Calculated properties

formula, system, theory, bond length d(Fe–N_ammonia) [Å], bond distance between iron and the hydroxyl oxygen [Å], length of the shortest Fe–OH₂ bond [Å], longest Fe–OH2 bond length [Å]
aqueous [Fe(NH3)(OH)(H2O)4]²⁺, "octahedral, sextet", B3LYP-D4/C-PCM with no outer waters, 2.126, 1.832, 2.097, 2.180